Computed values

At the rSCAN level, PbGeSi4N8 (R3m, rhombohedral) shows a computed band-gap energy of 1.28 eV.